Calculated properties

Task: estimate the LDA result for SiSn (Pmna).
Answer: volume 25.3 Å³ per atom

Q: What does Stillinger-Weber (force field) give for HgCd₂S₂Te (No. 44)?
A: The volume is 27.5 Å³ per atom.